DFT results

- gray tin (Sn), (311) surface plane, 7.9-Å-thick slab passivated with hydrogen: DFT (r2SCAN) electron affinity 3.79 eV
- intermetallic Pt2Ni3Cu [No. 123]: MACE-MPA-0 (machine-learned potential) elastic modulus C44 112.9 GPa, Poisson's ratio (Voigt–Reuss–Hill average) 0.316, polycrystalline longitudinal sound velocity 4.788 km s⁻¹, polycrystalline transverse sound velocity 2.481 km s⁻¹, θ_D from elastic constants 353.4 K
- Ca4Po3Te [Pm-3m]: DFT (PBEsol) n_e − n_o 0.000
- Ga4AlP3As2(11-20) surface [No. 160], 7.8-Å-thick slab: hybrid DFT (HSE06) theoretical smallest valence-to-conduction band gap at the same k-point 2.256 eV